Computed values

A Zn atom (with a share of the trapped electrons; neighbours O at 2.01, 2.07 and 2.07 Å; nearest metal Ga at 2.40 Å; 1.41 Å from the defect) at an O vacancy holding one H (charge -1; as H on metal; the missing O was bonded to 2 In and 1 Zn; nearest metals Zn at 1.4 Å, Ga at 1.5 Å, In at 2.4 Å, Zn at 2.9 Å and Zn at 3.5 Å) in amorphous InGaZnO₄ quenched at 3 K/ps was studied in HSE06 ΔSCF on r2SCAN geometries (remark: not checked against measurements; a learned potential made the glass; metals trap two of the electrons, and in HSE06 such forms are almost never as stable as charge +1; without the cell's charged background, about 0.2 eV higher per unit of positive charge), where its Zn 2p XPS binding energy shift vs. the mean over Zn atoms in the defect-free film equals 0.03 eV.